First-principles data

r2SCAN run on Y12Fe6Bi (Im-3) (remark: metallic, and in good metals electrons carry most of the heat) finished: bulk-to-shear modulus ratio = 2.19, compressional wave velocity = 3.91 km s⁻¹, shear wave velocity = 2.08 km s⁻¹, average elastic wave velocity v_m = 2.32 km s⁻¹, Debye temperature = 236 K, κ_ph,min = 0.52 W/m-K
r2SCAN run on calcium iron aluminum carbide (CaFe2Al2C) (P4/mmm) (remark: metallic, and in good metals electrons carry most of the heat) finished: bulk-to-shear modulus ratio = 1.27, compressional wave velocity = 7.06 km s⁻¹, shear wave velocity = 4.38 km s⁻¹, average elastic wave velocity v_m = 4.83 km s⁻¹, Debye temperature = 589 K, κ_ph,min = 1.5 W/m-K
r2SCAN run on strontium gallium titanium oxide (Sr3Ga10TiO20) (C2/m) finished: bulk-to-shear modulus ratio = 2.18, compressional wave velocity = 5.93 km s⁻¹, shear wave velocity = 3.16 km s⁻¹, average elastic wave velocity v_m = 3.53 km s⁻¹, Debye temperature = 449 K, κ_ph,min = 1.2 W/m-K
r2SCAN+rVV10 run on orthorhombic Ga2Se3 finished: bulk-to-shear modulus ratio = 1.60, compressional wave velocity = 3.69 km s⁻¹, shear wave velocity = 2.15 km s⁻¹, average elastic wave velocity v_m = 2.39 km s⁻¹, Debye temperature = 244 K, κ_ph,min = 0.53 W/m-K
r2SCAN+rVV10 run on lanthanum manganese aluminum selenide (La3MnAlSe7) (P6_3) finished: bulk-to-shear modulus ratio = 2.10, compressional wave velocity = 3.95 km s⁻¹, shear wave velocity = 2.13 km s⁻¹, average elastic wave velocity v_m = 2.38 km s⁻¹, Debye temperature = 240 K, κ_ph,min = 0.53 W/m-K
r2SCAN run on intermetallic TiPdCuAu (I-4m2) (remark: metallic, and in good metals electrons carry most of the heat) finished: bulk-to-shear modulus ratio = 3.54, compressional wave velocity = 4.50 km s⁻¹, shear wave velocity = 2.04 km s⁻¹, average elastic wave velocity v_m = 2.30 km s⁻¹, Debye temperature = 279 K, κ_ph,min = 0.79 W/m-K
r2SCAN+U run on Co1 O12 P3 Ti1 Zn1 (R3c) finished: bulk-to-shear modulus ratio = 2.81, compressional wave velocity = 7.83 km s⁻¹, shear wave velocity = 3.85 km s⁻¹, average elastic wave velocity v_m = 4.32 km s⁻¹, Debye temperature = 563 K, κ_ph,min = 1.7 W/m-K
r2SCAN run on intermetallic Y10NiCd3 (P6_3/mmc) (remark: metallic, and in good metals electrons carry most of the heat) finished: bulk-to-shear modulus ratio = 1.87, compressional wave velocity = 4.10 km s⁻¹, shear wave velocity = 2.29 km s⁻¹, average elastic wave velocity v_m = 2.55 km s⁻¹, Debye temperature = 249 K, κ_ph,min = 0.52 W/m-K